Computed values

| Formula | Space group | Case | Method | Remark | Result |
|---|---|---|---|---|---|
| ScPtZn | #157 | - | r2SCAN | - | average DOS within approximately ±0.4 eV of the Fermi level 0.642 states/eV per atom |
| Ti2NiAl | #139 | - | HSE06 | - | average DOS within approximately ±0.4 eV of the Fermi level 0.664 states/eV per atom |
| Y2Ni3TiGe4 | #115 | Mn substituting for Ni (MnNi) (8-fold site), on 1 of 12 sublattice sites | HSE12s | - | average DOS within approximately ±0.4 eV of the Fermi level 0.358 states/eV per atom |
| Ca8Mg4Pd11AuAs16 | I-4m2 | - | HSE12 | - | average DOS within approximately ±0.4 eV of the Fermi level 0.288 states/eV per atom |
| MgLa2CBi | #123 | neutral vacancy on the Mg sublattice (VMg), 40-atom simulation cell | r2SCAN | doubtful | average DOS within approximately ±0.4 eV of the Fermi level 0.364 states/eV per atom |
| SrAl | #63 | - | PBEsol | - | average DOS within approximately ±0.4 eV of the Fermi level 0.748 states/eV per atom |
| HfNb11Mn8Ru4 | #139 | - | TPSS | - | average DOS within approximately ±0.4 eV of the Fermi level 0.655 states/eV per atom |
| Mg6FeO8 | #225 | F substituting for O (FO) (5-fold site), on 1 of 16 sublattice sites | r2SCAN | - | average DOS within approximately ±0.4 eV of the Fermi level 0.097 states/eV per atom; spin polarization near the Fermi level 94.08 %; cell spin magnetic moment 9 μ_B; maximum local spin moment 3.743 μ_B |